{"compound": "AuTlBr4", "space_group": "C2/m", "method": "rVV10", "mean electron effective mass [electron masses]": 0.62}
{"compound": "LaZrNi₈B₂", "space_group": "No. 191", "system": "neutral La_Ni center (6-fold site), relative to the pure elements, supercell of 36 atoms", "method": "r2SCAN meta-GGA", "formation energy [eV]": 1.44}
{"compound": "rhombohedral ScCuO₂", "system": "Cr_Sc center, substitution level 1/7", "method": "TM", "net spin moment of the cell [μB]": 3, "largest spin moment on one atom [μB]": 2.787}
{"compound": "In₂Ga₂P₃As", "space_group": "No. 156", "system": "neutral As_P center (site 4 of 6), 48 atoms per supercell", "method": "HSE06 hybrid DFT", "computed widest gap near the Fermi level [eV]": 0.968, "computed gap between filled and empty levels [eV]": 0.968}
{"compound": "As₂Se₃", "system": "atomically thin sheet", "method": "DFT-LDA", "computed widest gap near the Fermi level [eV]": 0.623, "computed gap between filled and empty levels [eV]": 0.623}
{"compound": "U₂Ru₂Sn", "space_group": "No. 127", "method": "mBEEF", "computed band gap [eV]": 0.00}
{"compound": "Ta2Rh5Ni", "space_group": "Pbam", "system": "neutral Ni vacancy, 32-atom cell", "method": "DFT (PBEsol)", "density of states within about 0.4 eV of the Fermi level [states/eV per atom]": 0.667}
{"compound": "BaSrCu₃O₅", "space_group": "No. 38", "method": "DFT-LDA", "computed band gap [eV]": 0.00}
{"compound": "YRuGa5", "space_group": "P4/mmm", "method": "MS-B86bl", "density of states within about 0.4 eV of the Fermi level [states/eV per atom]": 0.332}
{"compound": "LiMgCl₂Br(010) surface", "space_group": "No. 11", "system": "thickness t = 11.3 Å", "method": "r²SCAN+D3(BJ)", "ionization potential [eV]": 7.39}
{"compound": "ScTi2Fe3", "space_group": "P4/mmm", "method": "DFT (PBEsol)", "remark": "without LO-TO splitting", "highest zone-center phonon frequency [cm⁻¹]": 358}
{"compound": "TaFeGe(010) surface", "space_group": "No. 62", "system": "thickness t = 5.7 Å", "method": "DFT (PBEsol)", "surface energy [J/m²]": 2.59}
{"compound": "Ga6Al2NP7", "space_group": "Pm", "system": "neutral P vacancy (site 5 of 7), 32-atom cell, from the pure elements", "method": "MACE-MPA-0 (machine-learned potential)", "formation energy [eV]": 2.39}
{"compound": "Co₇Pd₄Ni₅", "space_group": "No. 25", "method": "PET-OMat-S (machine-learned potential)", "bulk modulus [GPa]": 167}
{"compound": "In₃Ga₂As₂Sb₃(11-20) surface", "space_group": "No. 160", "system": "thickness t = 8.8 Å", "method": "r2SCAN meta-GGA", "ionization potential [eV]": 4.91}
{"compound": "HfTa5C6", "space_group": "C2/m", "method": "r2SCAN meta-GGA", "lattice constant a [Å]": 5.501, "lattice constant b [Å]": 9.515, "lattice constant c [Å]": 5.493}
{"compound": "TiPd₇", "space_group": "No. 225", "method": "r2SCAN meta-GGA", "density of states within about 0.4 eV of the Fermi level [states/eV per atom]": 0.981}
{"compound": "AlSbSe₄", "space_group": "No. 12", "system": "neutral V_Al center, relative to the pure elements, supercell of 36 atoms", "method": "r²SCAN+D3(BJ)", "formation energy [eV]": 3.45}
{"compound": "CaV₂O₆", "space_group": "No. 12", "system": "Cr_V center, 16.7% Cr doping", "method": "r2SCAN meta-GGA", "net spin moment of the cell [μB]": 1, "largest spin moment on one atom [μB]": 0.823}
{"compound": "MgIn6Sn2", "space_group": "P-3m1", "system": "(11-20) surface, 5.2 Å film", "method": "MACE-MPA-0 (machine-learned potential)", "surface energy [J/m²]": 0.32}
{"compound": "B2 PdAl", "space_group": "Pm-3m", "system": "Au substituting for Pd, 1 in 16", "method": "MS0", "remark": "doubtful: it includes the strain energy of another functional's geometry", "substitution energy [eV]": 0.94}
{"compound": "TiIr₄Zn₂Ga", "space_group": "No. 123", "system": "Mo_Ti center, substitution level 1/4", "method": "PET-OMat-S (machine-learned potential)", "substitution energy [eV]": 2.49}
{"compound": "NaCl-type ScSe", "system": "Re_Sc center, 12.5% Re doping", "method": "HSE06 hybrid DFT", "density of states within about 0.4 eV of the Fermi level [states/eV per atom]": 0.317}
{"compound": "Fr₂MoOCl₅(100) surface", "space_group": "No. 107", "system": "thickness t = 3.6 Å", "method": "HSE06 hybrid DFT", "ionization potential [eV]": 6.56}